Simulation summary

- Y2IrAu3Ga4 in P-4m2: r2SCAN meta-GGA states at the Fermi level per eV per atom of its element (Y 4d) 0.79, states at the Fermi level per eV per atom of its element (Ir 5d) 0.57, states at the Fermi level per eV per atom of its element (Au 5d) 0.11, states at the Fermi level per eV per atom of its element (Ga 4s) 0.031, states at the Fermi level per eV per atom of its element (Ga 4p) 0.33
- Mg₂RhTe in Cmcm: r2SCAN meta-GGA states at the Fermi level per eV per atom of its element (Rh 4d) 0.38, states at the Fermi level per eV per atom of its element (Te 5s) 0.005, states at the Fermi level per eV per atom of its element (Te 5p) 0.19
- EuNp(PO₄)₂ in P1̄: r²SCAN+U states at the Fermi level per eV per atom of its element (Eu 5d) 0.015, states at the Fermi level per eV per atom of its element (Eu 4f) 4.83, states at the Fermi level per eV per atom of its element (Np 6d) 0.036, states at the Fermi level per eV per atom of its element (Np 5f) 4.33, states at the Fermi level per eV per atom of its element (P 3p) 0.007, states at the Fermi level per eV per atom of its element (O 2p) 0.047
- La3CoSi3 in P-1: r2SCAN meta-GGA states at the Fermi level per eV per atom of its element (La 5d) 0.55, states at the Fermi level per eV per atom of its element (La 4f) 0.067, states at the Fermi level per eV per atom of its element (Co 3d) 0.76, states at the Fermi level per eV per atom of its element (Si 3p) 0.22
- TiFeCoNi in Pmmm: r2SCAN meta-GGA states at the Fermi level per eV per atom of its element (Ti 3d) 0.42, states at the Fermi level per eV per atom of its element (Fe 3d) 0.73, states at the Fermi level per eV per atom of its element (Co 3d) 0.48, states at the Fermi level per eV per atom of its element (Ni 3d) 0.27
- Sc₄GeN₃ in P6₃/mmc: r2SCAN meta-GGA states at the Fermi level per eV per atom of its element (Sc 3d) 0.22, states at the Fermi level per eV per atom of its element (Ge 4s) 0.012, states at the Fermi level per eV per atom of its element (Ge 4p) 0.18, states at the Fermi level per eV per atom of its element (N 2p) 0.013
- TiTaIn₂ in P4/mmm: r2SCAN meta-GGA states at the Fermi level per eV per atom of its element (Ti 3d) 1.00, states at the Fermi level per eV per atom of its element (Ta 5d) 0.53, states at the Fermi level per eV per atom of its element (In 5s) 0.009, states at the Fermi level per eV per atom of its element (In 5p) 0.098
- SrIr₂GeSi in P4/nmm: r2SCAN meta-GGA states at the Fermi level per eV per atom of its element (Sr 4d) 0.39, states at the Fermi level per eV per atom of its element (Ir 5d) 0.43, states at the Fermi level per eV per atom of its element (Ge 4s) 0.054, states at the Fermi level per eV per atom of its element (Ge 4p) 0.49, states at the Fermi level per eV per atom of its element (Si 3p) 0.25
- Ca6Ni2Bi in Immm: r2SCAN meta-GGA states at the Fermi level per eV per atom of its element (Ca 3d) 0.35, states at the Fermi level per eV per atom of its element (Ni 3d) 0.40, states at the Fermi level per eV per atom of its element (Bi 6s) 0.008, states at the Fermi level per eV per atom of its element (Bi 6p) 0.18
- LiC₁₂ in P6/mmm: r²SCAN+rVV10 states at the Fermi level per eV per atom of its element (C 2p) 0.13
- Zr₈Fe₂Rh in C2/m: r2SCAN meta-GGA states at the Fermi level per eV per atom of its element (Zr 4d) 0.63, states at the Fermi level per eV per atom of its element (Fe 3d) 0.49, states at the Fermi level per eV per atom of its element (Rh 4d) 0.36
- La₅PdIn₄ in P4/mmm: r2SCAN meta-GGA states at the Fermi level per eV per atom of its element (La 5d) 0.89, states at the Fermi level per eV per atom of its element (La 4f) 0.098, states at the Fermi level per eV per atom of its element (Pd 4d) 0.14, states at the Fermi level per eV per atom of its element (In 5s) 0.041, states at the Fermi level per eV per atom of its element (In 5p) 0.40
- ZrPd2Au6 in C2/m: r2SCAN meta-GGA states at the Fermi level per eV per atom of its element (Zr 4d) 0.82, states at the Fermi level per eV per atom of its element (Pd 4d) 0.20, states at the Fermi level per eV per atom of its element (Au 5d) 0.084
- NiPd₃Pt₄ in C2/m: r2SCAN meta-GGA states at the Fermi level per eV per atom of its element (Ni 3d) 1.63, states at the Fermi level per eV per atom of its element (Pd 4d) 1.16, states at the Fermi level per eV per atom of its element (Pt 5d) 1.11
- HfNi2Sn2 in P4/nmm: r2SCAN meta-GGA states at the Fermi level per eV per atom of its element (Hf 5d) 0.53, states at the Fermi level per eV per atom of its element (Ni 3d) 0.32, states at the Fermi level per eV per atom of its element (Sn 5s) 0.016, states at the Fermi level per eV per atom of its element (Sn 5p) 0.21
- TaCo₂B₂ in I4/mmm: r2SCAN meta-GGA states at the Fermi level per eV per atom of its element (Ta 5d) 0.61, states at the Fermi level per eV per atom of its element (Co 3d) 0.73, states at the Fermi level per eV per atom of its element (B 2p) 0.13